{"compound": "amorphous In-Ga-Zn-O (In:Ga:Zn = 5:1:3)", "system": "Ga atom (with a share of the trapped electrons; neighbours O at 1.81, 1.86 and 1.89 Å; nearest metal In at 2.66 Å; 2.52 Å from the defect) at an O vacancy holding one H (charge -1; as H on metal; the missing O was bonded to 1 In, 1 Ga and 1 Zn; nearest metals Zn at 1.5 Å, In at 2.1 Å, Ga at 2.5 Å, Zn at 3.3 Å and Zn at 3.4 Å)", "method": "LAK ΔSCF on r2SCAN geometries", "remark": "not checked against measurements; a learned potential made the glass; it may ionize in a larger cell; metals trap two of the electrons, and in HSE06 such forms are almost never as stable as charge +1; without the cell's charged background, about 0.2 eV higher per unit of positive charge", "Ga 2p core-level shift (CLS) from the mean Ga binding energy in the pristine film [eV]": -0.82}
{"compound": "(010)-oriented monoclinic ZrO2 between two (001)-oriented TiN electrodes with O added at an areal density of 5.5 nm⁻²", "system": "Ti atom (bonded to 1 O at 1.83 Å, 4 N at 1.95 to 2.23 Å and 1 F at 2.36 Å; bonded to the added F; in the electrode's outer plane) at F on N's site (in the electrode's outer plane) in a stack", "method": "PBEsol ΔSCF on r2SCAN geometries", "remark": "atoms' shifts narrowly missed their lab check; one small model of the interface", "Ti 2p core-level shift relative to the same atom in the defect-free structure [eV]": -0.23, "initial-state component of the Ti 2p CLS vs. the same atom in the defect-free cell [eV]": -0.21, "ΔEB^final(Ti 2p), screening term only, vs. the same atom without the defect [eV]": -0.02}
{"compound": "antimony cluster containing 4 atoms, supported on rhodium(111)", "system": "lowest-energy 2D structure, lying flat", "method": "PBEsol", "r_min(Sb-Sb) within the cluster [angstrom]": 3.15, "minimum distance to surface Rh atoms [angstrom]": 2.53, "net atomic charge summed over the cluster, Bader method [e]": 1.62, "Σm_Hirshfeld over the cluster atoms (spin only) [Bohr magnetons]": 0.0, "cluster–support adhesion energy, E_adh (gas-phase cluster fixed in the adsorbed geometry as reference, positive for binding) [eV]": 15.32}
{"compound": "clean (10-10) surface of wurtzite ZnO", "system": "surface Zn atom (bonded to 2 O, and to 2 F of the adsorbate; level with the adsorbate-free surface's top heavy atom) beside the adsorbed product of the step WF5* → WF4* + F* (earlier: WF6 dissociates at its bond to F), surface coverage 0.75 nm⁻²", "method": "PBEsol ΔSCF on r2SCAN+rVV10 geometries", "remark": "its lab check passed, but had no case like this; the product may have lower forms", "Zn 2p3/2 core-level shift with respect to the substrate line [eV]": 0.80}
{"compound": "ordered AlSb0.5As0.5", "space_group": "P-4m2", "system": "H_As, ordered alloy", "method": "r2SCAN+rVV10 with HSE06 band edges", "remark": "a lower state may be missing", "maximum stable charge state [e]": 2}
{"compound": "the reaction TiBr4* → TiBr3* + Br* on Al-terminated Al3Ti(110) precovered with 17.1 H per nm²", "system": "1.4 nm² cell", "method": "harmonic transition-state theory on RPBE//rev-vdW-DF2", "remark": "the layer rearranges into a higher form than its reference, and a lower one may exist; the search may have missed a lower arrangement of the layer; may be too fast, as any rise to the separated fragments isn't counted", "200 °C forward rate constant, log10(k/s⁻¹)": 4.9, "300 °C forward rate constant, log10(k/s⁻¹)": 6.3, "400 °C forward rate constant, log10(k/s⁻¹)": 7.2}
{"compound": "gaseous InMe(NHtBu)", "system": "name: (tert-butylamido)(methyl)indium", "method": "binary-encounter-Bethe (BEB) theory on G0W0 levels//ωB97X-D3(BJ)", "remark": "not checked against measurements", "electron-impact ionisation rate coefficient for Maxwellian electrons at kT = 2 eV [m³/s]": 1.1e-15, "electron-impact ionisation rate coefficient for Maxwellian electrons at kT = 3 eV [m³/s]": 6.5e-15, "electron-impact ionisation rate coefficient for Maxwellian electrons at kT = 5 eV [m³/s]": 3.6e-14, "electron-impact ionisation rate coefficient for Maxwellian electrons at kT = 10 eV [m³/s]": 1.7e-13}
{"compound": "ZnSe", "system": "O_i", "method": "DD-RSH-CAM", "remark": "a lower state may be missing; this method missed its lab check", "donor level (0/+) above Ev [eV]": 0.45, "donor level (0/+) below Ec [eV]": 2.63}
{"compound": "O vacancy near the SiO2 interface on the polar faces of 4H-SiC (model 4)", "system": "3.3 Å into the amorphous SiO2 from interface 1, the Si face, (0001), of 4H-SiC against SiO2, total charge 0, reaction: Si-Si + a free H atom → Si• + H-Si, or a bridge of H", "method": "HSE06", "remark": "one path at one site in one model; may include a change elsewhere in the stack; the start is hardly a minimum; not checked against measurements", "forward reaction barrier [eV]": 0.02, "total-energy change from initial to final state [eV]": -2.24}
{"compound": "m-HfO2", "system": "In_Hf-In_Hf, charge -1, spin 1/2, about C1 symmetry, nucleus: Hf with 7 O at 2.04 to 2.22 Å, 2.12 Å from the atom with the most spin", "method": "HSE06", "remark": "this charge is never the stable one", "Voronoi atomic spin population ρ [electrons]": -0.013, "spin-up minus spin-down s occupation in the atom's PAW sphere [electrons]": -0.001, "atomic p spin population ρp (PAW sphere) [electrons]": -0.001, "Nd↑ − Nd↓ in the atom's PAW sphere [electrons]": -0.014}
{"compound": "Pd2Si", "space_group": "P-62m", "system": "Ir_Si, lowest-energy inequivalent site", "method": "optB86b-vdW on r2SCAN geometries", "remark": "not checked against measurements", "heat of solution of iridium (references: bulk Ir and bulk Si) [eV]": 3.20}
{"compound": "amorphous InGaZnO4 of low density (5.53 g/cm³)", "system": "In atom (neighbours O at 2.09, 2.15, 2.18, 2.20, 2.25 and 2.26 Å; nearest metal Ga at 2.79 Å; 4.91 Å from the defect) at an O vacancy with one H 2.4 Å away (charge 0; as H on metal; the missing O was bonded to 2 In and 1 Zn; the metals nearest to the vacant site are In at 1.9 Å, In at 2.3 Å, Zn at 2.4 Å, In at 3.2 Å and Zn at 3.3 Å)", "method": "r2SCAN", "remark": "not checked against measurements; a learned potential made the glass; this method's Ga and In couplings were 30 to 70% too small in two measured radicals; the isotropic part lacks core polarization; this form is never the stable one in HSE06", "¹¹⁵In isotropic hyperfine coupling constant [MHz]": 78.4, "smallest-magnitude principal value of the ¹¹⁵In hyperfine tensor [MHz]": 77.2, "intermediate-magnitude principal value of the ¹¹⁵In hyperfine tensor [MHz]": 78.0, "principal ¹¹⁵In hyperfine coupling constant of greatest magnitude [MHz]": 80.0}
{"compound": "alpha-quartz SiO2", "space_group": "P3_221", "system": "C_Si-Na_i, most stable configuration of each charge state", "method": "HSE06", "remark": "the pair may not be bound; the supercell may bias an open shell's anisotropy; not checked against measurements", "ΔEf (q = +2, EF = E_VBM) at a hydrostatic volume change ΔV/V0 = -1.5% [meV]": -10, "ΔEf (q = +2, EF = E_VBM) at a hydrostatic volume change ΔV/V0 = +1.5% [meV]": 25, "change in defect formation energy at +2% biaxial strain in the (001) plane for charge state +2, with the Fermi level at the VBM [meV]": 81, "change in defect formation energy at -1% strain under uniaxial stress along [100] for charge state +2, most favorable orientation, Fermi level at the VBM [meV]": -72, "change in defect formation energy at +1% strain under uniaxial stress along [100] for charge state +2, most favorable orientation, Fermi level at the VBM [meV]": -23}
{"compound": "monoclinic ZrO2", "space_group": "P21/c", "system": "Ta on Zr's site, charge 0, spin 1/2, about C1 symmetry, nucleus: O with 1 Ta at 2.12 Å and 3 Zr at 2.16 to 2.27 Å, 2.12 Å from the atom with the most spin", "method": "PBEsol on HSE06 geometries", "remark": "the sign means little, as η is near 1", "¹⁷O NQCC [MHz]": 1.00}
{"compound": "amorphous In-Ga-Zn-O (In:Ga:Zn = 1:3:2)", "system": "Zn atom (bonded to 5 O and 1 H; to 6 O without the defect; 1.87 Å from the defect) at an O vacancy with one H 3.9 Å away (charge -1; as H on metal; the missing O was bonded to 1 Ga and 3 Zn; the metals nearest to the vacant site are Ga at 1.6 Å, Zn at 1.6 Å, Ga at 2.0 Å, Ga at 3.2 Å and Ga at 3.3 Å)", "method": "r2SCAN", "remark": "not checked against measurements; a learned potential made the glass; it may ionize in a larger cell; metals trap two of the electrons, and in HSE06 such forms are almost never as stable as charge +1; without the cell's charged background, about 0.2 eV higher per unit of positive charge; with the core hole its sign may differ", "initial-state Zn 1s binding energy relative to the average for zinc in the defect-free film [eV]": 0.10, "Zn 1s binding energy shift in the initial-state approximation, relative to the same atom without the defect [eV]": 0.56}
{"compound": "amorphous In2O3", "system": "O atom (bonded to 4 In at 2.21 to 2.25 Å), defect-free, quenched sample 7", "method": "LAK on r2SCAN geometries", "remark": "such values missed their lab check; a learned potential made the glass", "¹⁷O QCC (C_Q) [MHz]": 2.19}
{"compound": "cyclo[CH2CH2CH2CH2CHCH](ads) → cyclo[CH2CH2CH2CHCHCH](ads) + H(ads) on Si-terminated MoSi2(10-11) (hexagonal phase)", "method": "rev-vdW-DF2", "carbon-hydrogen distance in the activated complex (bond being broken) [angstrom]": 1.81, "absolute value of the transition-state imaginary frequency, frozen slab [cm^-1]": 466, "q_Bader(ads) at the TS [e]": -1.11, "ΔZPE‡ (forward) [eV]": -0.23}
{"compound": "InP", "space_group": "F-43m", "system": "phosphorus vacancy in the phosphorus core of the Lomer dislocation, Burgers vector 1/2⟨110⟩, line along ⟨110⟩, glide plane (001), core structure: 5/7 ring, one defect per 16.7 Å of line", "method": "HSE06 on r2SCAN geometries", "remark": "the same calculation in r2SCAN missed its lab check in Si; includes the potential of a charged line, which depends on the cell; the crystal between the cell's cores is strongly sheared", "segregation energy to the dislocation for charge state +1, sign chosen so that positive means attraction [eV]": 1.24}
{"compound": "upward diffusion of subsurface oxygen at the Co/Si-terminated (100) facet of CoSi", "system": "least strongly bound atom of the O adlayer (10.3 nm⁻², 8 per cell), from its lowest-energy site within 2.15 Å below the surface to its lowest-energy adsorption site, other adatoms remaining on the surface", "method": "BEEF-vdW + harmonic transition-state theory on rescaled rev-vdW-DF2 geometries and vibrations", "remark": "not checked against measurements; the highest saddle may be that of a move along the surface; the saddle leads to a state with another adatom moved", "log₁₀ rate constant (s⁻¹) at 200 °C": 10.6, "log₁₀ rate constant (s⁻¹) at 300 °C": 11.1, "log₁₀ rate constant (s⁻¹) at 400 °C": 11.4}
{"compound": "surface reaction AlH(CH3)2Cl(ads) + NiCl(ads) → Al(CH3)2Cl(ads) + NiHCl(ads) on Al-terminated NiAl(100)", "method": "rev-vdW-DF2", "remark": "further bonds break past the saddle", "aluminum-hydrogen distance in the activated complex (bond being broken) [angstrom]": 1.74, "H–Ni distance in the transition state, forming bond [angstrom]": 3.12, "absolute value of the transition-state imaginary frequency, frozen slab [cm^-1]": 206, "q_Bader(ads) at the TS [e]": -2.96, "ΔZPE‡ (forward) [eV]": -0.04}
{"compound": "gaseous SnCl3I", "system": "name: trichloroiodotin", "method": "binary-encounter-Bethe (BEB) theory on G0W0 levels//ωB97X-D3(BJ)", "remark": "not checked against measurements", "electron-impact ionisation rate coefficient for Maxwellian electrons at kT = 2 eV [m³/s]": 4.2e-16, "electron-impact ionisation rate coefficient for Maxwellian electrons at kT = 3 eV [m³/s]": 3.9e-15, "electron-impact ionisation rate coefficient for Maxwellian electrons at kT = 5 eV [m³/s]": 2.7e-14, "electron-impact ionisation rate coefficient for Maxwellian electrons at kT = 10 eV [m³/s]": 1.4e-13}
{"compound": "amorphous InGaO_x (In/Ga = 2/1)", "system": "Ga atom (neighbours O at 1.83, 1.87, 1.88 and 1.88 Å; nearest metal In at 3.07 Å; 2.28 Å from the defect) at an O vacancy (charge +2; the missing O was bonded to 2 In and 2 Ga; nearest metals Ga at 2.3 Å, Ga at 2.3 Å, In at 2.4 Å, In at 2.4 Å and In at 3.6 Å)", "method": "HSE06 ΔSCF on r2SCAN geometries", "remark": "not checked against measurements; a learned potential made the glass; without the cell's charged background, about 0.2 eV higher per unit of positive charge", "Ga 2p core-level shift (CLS) from the mean Ga binding energy in the pristine film [eV]": 0.55}
{"compound": "cassiterite (SnO2)", "system": "In_Sn, net spin moment: 1 μB for charge 0, 0 μB for charge -1", "method": "HISS", "remark": "such values missed their lab check", "vertical transition energy for radiative electron capture, initial charge state 0 [eV]": 1.42, "vertical valence-band-to-defect transition energy, initial charge 0 [eV]": 2.63}
{"compound": "an extra Ge atom in amorphous SiOCN with 11% H", "system": "charge +2, Fermi level at mid-gap, mean over cells' lowest sites", "method": "DD-PBE0 on r2SCAN geometries", "remark": "not checked against measurements; the glass is a bond-switching model", "formation energy with μ_Ge set to the energy of an isolated Ge atom [eV]": -0.41}